We ran r2SCAN on K3PbCd2F9 (space group P-3m1) and found that its hole mass (in the ab plane) is 1.4 m_e and its hole mass (along c) is 1.2 m_e.
When NiAs-type chromium monoselenide is calculated with r2SCAN, the colour CIELAB (L*) is 51, the colour CIELAB (a*) is 15, the colour CIELAB (b*) is 6 and the colour CIELAB (C*) is 16.
We ran r²SCAN+U on CrV2(PO4)3 (space group C2/c) and found that its mean Bader basin volume (Cr) is 8.9 Å³, its mean Bader basin volume (V) is 7.8 Å³, its mean Bader basin volume (P) is 2.8 Å³ and its mean Bader basin volume (O) is 14.7 Å³.
When NaAlTe2 (space group I-42d) is calculated with r²SCAN+rVV10, the electron density of states mass is 0.28 m_e, the effective density of conduction states at 300 K is 3.7e+18 per cm³, the distance to the next conduction band is 0.06 eV, the hole mass is 0.62 m_e, the hole density of states mass is 0.63 m_e and the effective density of valence states at 300 K is 1.2e+19 per cm³.
We ran r2SCAN on SrCaPd4In2 (space group P-6m2) and found that its unscreened plasma energy of free electrons is 5.70 eV, its least unscreened plasma energy over polarisations is 3.90 eV, its lowest plasmon is 9.84 eV, its plasmonic quality −ε1/ε2 at 633 nm is 0.32, its sunlight absorbed by an opaque piece is 32 % and its daylight through a 10 nm film is 43 %.
When Mg6GaBi3 (space group Pbam) is calculated with r²SCAN+rVV10, the electrons per atom (filled shells, Ga 4s) is 1.7, the band centre from the Fermi level (filled shells, Ga 4s) is -6.39 eV, the electrons per atom (filled shells, Ga 4p) is 3.4, the band centre from the Fermi level (filled shells, Ga 4p) is -2.37 eV, the electrons per atom (filled shells, Bi 6s) is 1.9 and the band centre from the Fermi level (filled shells, Bi 6s) is -11.31 eV.
When Sr2CaAuN (space group P4/mmm) is calculated with r²SCAN+rVV10, the interband ε2 (0.5 eV) is 69, the interband ε2 (0.75 eV) is 18, the interband ε2 (1 eV) is 8.2, the interband ε2 (1.25 eV) is 4.6, the interband ε2 (1.5 eV) is 3.3 and the interband ε2 (2 eV) is 3.1.
We ran HSE06 on KY3F10 (space group Fm-3m) and found that its computed band gap is 9.16 eV.
We ran r²SCAN+U on Na3Ni3IO8 (space group R-3m) and found that its mean Bader charge (Na) is 0.87 e, its mean Bader charge (Ni) is 1.30 e, its mean Bader charge (I) is 3.54 e and its mean Bader charge (O) is -1.26 e.
We ran r2SCAN on PdSnAs (space group P2_1/c) and found that its nearest neighbours (Pd–As) is 2.52 Å and its nearest neighbours (Pd–Sn) is 2.68 Å.
When CaMn3O6 (space group P21/c) is calculated with r²SCAN+U, the energy above hull is 5 meV/atom and the density is 4.58 g/cm³.
When La2Ni2Sb (space group P4/mbm) is calculated with r2SCAN, the interband ε2 (0.5 eV) is 46, the interband ε2 (0.75 eV) is 34, the interband ε2 (1 eV) is 33, the interband ε2 (1.25 eV) is 37, the interband ε2 (1.5 eV) is 32 and the interband ε2 (2 eV) is 20.
When Na3LiTl4Br8 (space group R-3m) is calculated with r²SCAN+rVV10, the electron density of states mass is 0.83 m_e, the effective density of conduction states at 300 K is 1.9e+19 per cm³, the distance to the next conduction band is 0.00 eV, the hole mass is 0.71 m_e, the hole density of states mass is 0.91 m_e and the effective density of valence states at 300 K is 2.2e+19 per cm³.
When AgAu2 (space group Immm) is calculated with r2SCAN, the volume is 17.4 Å³ per atom.
We ran r²SCAN shifted to the HSE06 gap on LiTeF5 (space group Cc) and found that its onset of direct absorption at 1 per μm is 7.25 eV, its computed onset above band gap is 0.18 eV, its onset of direct absorption at 10 per μm is 7.32 eV, its direct absorption at 589 nm is 0.00 per μm and its efficiency of an ideal solar cell 0.5 μm thick by direct absorption is 0.0 %.
We ran r²SCAN+U shifted to the HSE06 gap on Na2CaUF8 (space group I-4m2) and found that its onset of direct absorption at 1 per μm is 6.70 eV, its computed onset above band gap is 3.18 eV, its onset of direct absorption at 10 per μm is 6.86 eV, its direct absorption at 589 nm is 0.00 per μm and its efficiency of an ideal solar cell 0.5 μm thick by direct absorption is 0.1 %.
We ran r²SCAN+U on Mg30ZnFeO32 (space group P4/mmm) and found that its distance to the next valence band of its spin is 1.86 eV and its distance to the valence top of the other spin is 0.79 eV.
We ran r2SCAN on ZrCoSn (space group P-62m) and found that its nearest neighbours (Co–Sn) is 2.61 Å and its nearest neighbours (Zr–Co) is 2.82 Å.
When Ba2TeSe (space group Pmmn) is calculated with r²SCAN+rVV10 shifted to the HSE06 gap, the computed onset above band gap is 0.31 eV, the onset of direct absorption at 10 per μm is 2.98 eV, the direct absorption at 589 nm is 0.00 per μm and the efficiency of an ideal solar cell 0.5 μm thick by direct absorption is 7.6 %.
We ran r2SCAN on CaPt2InSn (space group P21/m) and found that its elastic constant (C11) is 131 GPa, its elastic constant (C12) is 78.0 GPa, its elastic constant (C13) is 95.0 GPa, its elastic constant (C22) is 121 GPa, its elastic constant (C23) is 91.9 GPa and its elastic constant (C33) is 109 GPa.
When Mg2MnTe3 (space group Cc) is calculated with r²SCAN+rVV10 shifted to the HSE06 gap, the refractive index at 589 nm (nearly perpendicular to the bc plane) is 2.45, the refractive index at 589 nm (nearly perpendicular to the ac plane) is 2.45 and the refractive index at 589 nm (along c) is 2.47.
We ran r²SCAN+U shifted to the HSE06 gap on Ba3Cr2O8 (space group Cc) and found that its refractive index at 589 nm (along b) is 2.14, its refractive index at 589 nm (at 37° from c) is 2.17 and its refractive index at 589 nm (at 51° from a) is 2.20.
We ran r2SCAN on EuCuF6 (space group R-3) and found that its nearest neighbours (Cu–F) is 1.88 Å and its nearest neighbours (Eu–F) is 2.24 Å.
When LuPdGa2 (space group Cmcm) is calculated with r2SCAN, the quadrupole coupling size (Pd) is 61.7 MHz, the highest NQR line (Pd) is 16.9 MHz, the field gradient Vzz (Ga) is 3.85 ×10²¹ V/m², the field gradient's asymmetry (Ga) is 0.25, the quadrupole coupling size (Ga) is 15.9 MHz and the highest NQR line (Ga) is 8.05 MHz.